Computed values

Calculations on In2Te(001) surface (C2/m) (t_film = 18.5 Å) with HSE06 (remark: doubtful: it includes the strain energy of another functional's geometry) yield a surface energy of 0.01 J/m². With PBEsol, we obtain for Ga2NP(010) surface (Cm) (t_film = 3.5 Å) a surface energy of 0.49 J/m². Calculations on BaCu4P2(110) surface (C2/m) (t_film = 7.6 Å) with PET-OMat-S (machine-learned potential) yield a surface energy of 0.77 J/m². Calculations on Pb2CdSTe2(11-20) surface (P-3m1) (t_film = 10.8 Å) with r2SCAN+SOC (remark: doubtful: it includes the strain energy of another functional's geometry) yield a surface energy of 0.25 J/m². With revTPSS, we obtain for the (10-10) surface of CaMg2S3 (P-3m1) (9.8 Å film) (remark: doubtful: it includes the strain energy of another functional's geometry) a surface energy of 1.38 J/m². Calculations on the (11-20) surface of NbInS2 (P-6m2) (4.9 Å film) with PBEsol yield a surface energy of 1.24 J/m². Calculations on AuAg2In(100) surface (I-4m2) (t_film = 6.3 Å) with PBEsol yield a surface energy of 1.00 J/m². With BLYP, we obtain for Ba2Ga3Si(11-20) surface (P-6m2) (t_film = 8.6 Å) (remark: doubtful: it includes the strain energy of another functional's geometry) a surface energy of 0.49 J/m². With HSE06, we obtain for Ca2In3(100) surface (Fdd2) (t_film = 5.4 Å) (remark: doubtful: it includes the strain energy of another functional's geometry) a surface energy of 0.69 J/m². With HSEsol, we obtain for the (101) surface of V5Si3 (I4/mcm) (10.4 Å film) (remark: doubtful: it includes the strain energy of another functional's geometry) a surface energy of 2.66 J/m². With optPBE-vdW, we obtain for Ca3STe2(10-10) surface (P6_3/mmc) (t_film = 3.7 Å) (remark: doubtful: it includes the strain energy of another functional's geometry) a surface energy of 0.75 J/m². With MACE-MPA-0 (machine-learned potential), we obtain for YSO(110) surface (Cmce) (t_film = 5.1 Å) a surface energy of 0.97 J/m². With optPBE-vdW, we obtain for CoAl12(001) surface (Im-3) (t_film = 3.7 Å) (remark: doubtful: it includes the strain energy of another functional's geometry) a surface energy of 1.01 J/m². As measured, Cu0.4Au0.6 (alloy) has a mean surface energy of 0.91 J/m² (1123 K). Calculations on Au3Cu2(110) surface (I4/mmm) (t_film = 6.0 Å) with r2SCAN yield a surface energy of 1.25 J/m². Calculations on the (0001) surface of IrPd3As8 (R-3) (6.9 Å film) with HSE06 (remark: doubtful: it includes the strain energy of another functional's geometry) yield a surface energy of 1.41 J/m². With r2SCAN, we obtain for ZrTiN(001) surface (C2/m) (t_film = 9.9 Å) a surface energy of 1.84 J/m². With r2SCAN, we obtain for the (10-10) surface of NiAs-type AlP (P63/mmc) (15.5 Å film) a surface energy of 1.18 J/m². Calculations on Cu3AsSe4(110) surface (Pmn2_1) (t_film = 10.1 Å) with HSE06 (remark: doubtful: it includes the strain energy of another functional's geometry) yield a surface energy of 0.44 J/m². Calculations on In5N4P(11-20) surface (R3m) (t_film = 7.2 Å) with r2SCAN+D4+SOC yield a surface energy of 1.14 J/m². Calculations on SrAu6Si(10-10) surface (R-3m) (t_film = 3.9 Å) with HSE06 (remark: doubtful: it includes the strain energy of another functional's geometry) yield a surface energy of 0.65 J/m². Calculations on Co3Ni(001) surface (Pmmn) (t_film = 12.8 Å) with HSE06 (remark: doubtful: it includes the strain energy of another functional's geometry) yield a surface energy of 1.44 J/m². Calculations on TaRu5Si4(110) surface (P4/mmm) (t_film = 6.2 Å) with PET-OMAD-S (machine-learned potential) yield a surface energy of 2.14 J/m². With r2SCAN, we obtain for BaHAt(100) surface (P4/nmm) (t_film = 7.1 Å) a surface energy of 0.37 J/m². Calculations on Ag8In(100) surface (I4/mmm) (t_film = 17.3 Å) with r2SCAN yield a surface energy of 1.00 J/m².